Q: What does r²SCAN-D4//ωB97X-D3(BJ) give for the gas-phase dissociative electron attachment e⁻ + Al(iPr)Cl2 → Al(iPr)Cl⁻ + Cl (remark: not checked against measurements)?
A: The thermodynamic threshold (T = 0 K) is 3.61 eV.

Q: What does CCSD(T)//ωB97X-D3(BJ) give for the gas-phase dissociative electron attachment e⁻ + AlMe(SiMe3) → Al(SiMe3)⁻ + CH3 (remark: not checked against measurements)?
A: The thermodynamic threshold (T = 0 K) is 1.52 eV.